1. 4H-SiC in P63mc, Zn on Si's site, on the hexagonal site of Si, net spin 3 μB at charge +1 and 2 μB at charge 0: HISS (remark: the spin is unsure; such barriers missed their lab check, and real ones can be far lower) classical hole capture barrier at charge 0 from the configuration coordinate diagram 0.00 eV, Marcus-theory energy barrier to hole capture, initial charge 0 0.00 eV
2. cubic Y$_2$O$_3$ in Ia$\bar{3}$, No. 206, V$_{\mathrm{Y}}$, Y site, CN = 6 (O), d$_{avg}$ = 2.28 Å, M = 1 μB (q = -2), 0 μB (q = -3): DD-r²SCAN (remark: one charge is never the lowest (negative U); such barriers missed their lab check, and real ones can be far lower) classical activation energy for electron capture at charge -2, from the CC diagram 1.69 eV, ΔE$_b$ for e⁻ capture (Marcus), initial charge state -2 1.69 eV
3. ZnO, Te$_{\mathrm{O}}$, μ$_{tot}$(q = +1) = 1 μB, μ$_{tot}$(q = 0) = 0 μB: DFT (r2SCAN) (remark: such barriers missed their lab check, and real ones can be far lower) classical activation energy for electron capture at charge +1, from the CC diagram 0.15 eV, classical hole capture barrier at charge 0 from the configuration coordinate diagram 0.04 eV
4. rutile GeO$_2$ in P4$_2$/mnm, No. 136, Mo$_{\mathrm{Ge}}$, μ$_{tot}$(q = +2) = 0 μB, μ$_{tot}$(q = +1) = 1 μB: HISS (remark: such barriers missed their lab check, and real ones can be far lower) classical activation energy for electron capture at charge +2, from the CC diagram 1.52 eV, ΔE$_b$ for e⁻ capture (Marcus), initial charge state +2 1.95 eV, classical hole capture barrier at charge +1 from the configuration coordinate diagram 0.00 eV, Marcus-theory energy barrier to hole capture, initial charge +1 0.00 eV
5. rutile SnO2 in P42/mnm, Fe on Sn's site, net spin 4 μB at charge 0 and 5 μB at charge -1: DD-r²SCAN (remark: such barriers missed their lab check, and real ones can be far lower) classical activation energy for electron capture at charge 0, from the CC diagram 0.59 eV, ΔE$_b$ for e⁻ capture (Marcus), initial charge state 0 1.05 eV, Marcus-theory energy barrier to hole capture, initial charge -1 0.02 eV
6. baddeleyite-type HfO$_2$, V$_{\mathrm{Hf}}$-H$_{\mathrm{i}}$ pair, N↑ − N↓ equivalent to 0 μB at q = -1 and 1 μB at q = -2, higher-lying local minimum at q = -2: hybrid DFT (HSE06) (remark: one charge is never the lowest (negative U); the carrier changes its orbital on the way; one vibration describes it poorly; the host also self-traps holes; such barriers missed their lab check, and real ones can be far lower) classical hole capture barrier at charge -2 from the configuration coordinate diagram 0.56 eV
7. ZrSiO$_4$ in I4$_1$/amd, No. 141, H$_{\mathrm{i}}$, μ$_{tot}$(q = +1) = 0 μB, μ$_{tot}$(q = 0) = 1 μB: DD-r²SCAN (remark: one charge is never the lowest (negative U); from an extrapolated curve; such barriers missed their lab check, and real ones can be far lower) classical activation energy for electron capture at charge +1, from the CC diagram 0.04 eV
8. ZnTe, H$_{\mathrm{i}}$, μ$_{tot}$(q = +1) = 0 μB, μ$_{tot}$(q = 0) = 1 μB: hybrid DFT (HSE06) (remark: one charge is never the lowest (negative U); such barriers missed their lab check, and real ones can be far lower) classical activation energy for electron capture at charge +1, from the CC diagram 0.00 eV, ΔE$_b$ for e⁻ capture (Marcus), initial charge state +1 0.00 eV, classical hole capture barrier at charge 0 from the configuration coordinate diagram 0.78 eV, Marcus-theory energy barrier to hole capture, initial charge 0 0.27 eV